1. NiNF (P-3m1): DFT-HSE06 theoretical minimum vertical gap between the valence and conduction bands 2.29 eV
2. Ti6GaSn (Pm-3): DFT-r2SCAN volume-normalized absorption cross section of a small nanosphere in water (400–700 nm) 15 μm²/μm³, volume-normalized absorption cross section of a small nanosphere in water (700–1350 nm) 4.4 μm²/μm³
3. Y3PdZn3Si2 (P-62m): DFT-r2SCAN (remark: metallic, and in good metals electrons carry most of the heat) electronic thermal conductivity LσT at 300 K (Wiedemann–Franz) 11 W m⁻¹ K⁻¹, bulk-to-shear modulus ratio 1.86, P-wave velocity VP 5.11 km s⁻¹, transverse speed of sound 2.86 km s⁻¹, average sound speed v_avg 3.18 km s⁻¹, θ_Debye 354 K, amorphous limit of the lattice thermal conductivity 0.84 W m⁻¹ K⁻¹
4. Ag2NiPO4 (Pmn2_1): r2SCAN+U electric field gradient Vzz at Ag -6.12 ×10²¹ V/m², Ag quadrupolar asymmetry parameter ηQ 0.67, electric field gradient Vzz at Ni -8.95 ×10²¹ V/m², Ni quadrupolar asymmetry parameter ηQ 0.15, magnitude of the Ni quadrupole coupling constant 35.1 MHz, highest pure quadrupole resonance frequency of nickel 17.6 MHz
5. Ba2Pt5Si4 (C2/m): DFT-r2SCAN volume 21.1 Å3/atom
6. Na5MoO4N (Cmcm): r2SCAN shifted to the HSE06 gap absorption threshold for vertical transitions at α = 1 μm⁻¹ 4.21 eV, theoretical excess of the optical onset over the energy gap 0.12 eV, absorption threshold for vertical transitions at α = 10 μm⁻¹ 4.36 eV, direct absorption coefficient at 589 nm 0.00 per μm, ideal solar conversion efficiency of a 0.5 micron thick PV cell without phonon-assisted absorption 0.0 %
7. TlNdP4O12 (P21/c): r2SCAN shifted to the HSE06 gap (remark: 4f levels left out) absorption threshold for vertical transitions at α = 1 μm⁻¹ 6.84 eV, theoretical excess of the optical onset over the energy gap 0.07 eV, absorption threshold for vertical transitions at α = 10 μm⁻¹ 6.91 eV, direct absorption coefficient at 589 nm 0.00 per μm, ideal solar conversion efficiency of a 0.5 micron thick PV cell without phonon-assisted absorption 0.0 %
8. C12H34N2Nd2O26P4 (P-1): r2SCAN+rVV10 average atomic basin volume of nitrogen from Bader analysis 8.6 Å³, average atomic basin volume of hydrogen from Bader analysis 3.7 Å³, average atomic basin volume of neodymium from Bader analysis 15.8 Å³, average atomic basin volume of carbon from Bader analysis 7.5 Å³, average atomic basin volume of phosphorus from Bader analysis 3.4 Å³, average atomic basin volume of oxygen from Bader analysis 17.6 Å³
9. SeF (P1): r2SCAN+rVV10 conduction-band effective mass 0.48 m0
10. FrNa2SbS4 (I-42m): r2SCAN+rVV10 average QTAIM charge of Fr 0.81 e, average QTAIM charge of Na 0.86 e, average QTAIM charge of Sb 1.69 e, average QTAIM charge of S -1.06 e
11. Mg2HfPd3 (P4/mmm): DFT-r2SCAN average QTAIM charge of Mg 1.58 e, average QTAIM charge of Hf 1.71 e, average QTAIM charge of Pd -1.62 e
12. MgHf2ZrRh4 (R-3m): DFT-r2SCAN (remark: elastically unstable) crystal density 10.9 g/cm³
13. C8H2I3NO4Pb (P31): r2SCAN+rVV10 shifted to the HSE06 gap absorption threshold for vertical transitions at α = 1 μm⁻¹ 3.61 eV, theoretical excess of the optical onset over the energy gap 0.36 eV, absorption threshold for vertical transitions at α = 10 μm⁻¹ 4.11 eV, direct absorption coefficient at 589 nm 0.00 per μm, ideal solar conversion efficiency of a 0.5 micron thick PV cell without phonon-assisted absorption 1.1 %
14. Sr2Au7Zn (P-4m2): DFT-r2SCAN volume-normalized absorption cross section of a small nanosphere in water (400–700 nm) 31 μm²/μm³, volume-normalized absorption cross section of a small nanosphere in water (700–1350 nm) 5.5 μm²/μm³
15. BaNiCo3O8 (R-3m): r2SCAN+U μ0M 0.066 T
16. Y4TiO4Se4 (C2/m): DFT-r2SCAN electric field gradient Vzz at Ti -11.9 ×10²¹ V/m², Ti quadrupolar asymmetry parameter ηQ 0.11, magnitude of the Ti quadrupole coupling constant 71.0 MHz, highest pure quadrupole resonance frequency of titanium 15.2 MHz